compound  case  functional  remark  result
unsupported 6-cation-layer (001) slab cleaved from ferroelectric o-HfO2 (Pca21)  polar axis c, 1×2 cell, with 2 × (OH⁻ added on the positive face and H⁺ added on the negative face), doped with 1 Al for Hf and 1 interstitial H per 52 Å² cell, dopants in the outermost cation layer at the polarization's negative face  PBEsol on r²SCAN+rVV10 geometries  not checked against measurements  E_sol (from α-Al2O3 and H2O, releasing m-HfO2) -0.931 eV per Al
a free-standing (101) film of 6 cation layers cut from tetragonal (P42/nmc) ZrO2  indexed on a 3.6 × 3.6 × 5.2 Å cell, bare, doped with 1 Al for Zr and 1 interstitial H per 45 Å² cell, dopants in the second cation layer  r²SCAN+rVV10  not checked against measurements  E_sol (from α-Al2O3 and H2O, releasing m-ZrO2) 0.762 eV per Al; vacuum-level step change ΔΔE_vac (doped minus undoped, dopant side minus opposite side) -0.26 eV